First-principles data

formula  space group  system  theory  remark  d(Ta–Ta) (most elongated Ta–Ta bond, tensile strain ε = 37.5%) [Å]  d(Ta–Ta) (most elongated Ta–Ta bond, tensile strain ε = 40%) [Å]  d(Ta–Ta) (most elongated Ta–Ta bond, tensile strain ε = 42.5%) [Å]
Ta  Im-3m  in tension along [111], other stresses relaxed  r²SCAN  the structure may change to another form before the highest stress; past the first instability in r2SCAN  3.933  4.005  4.076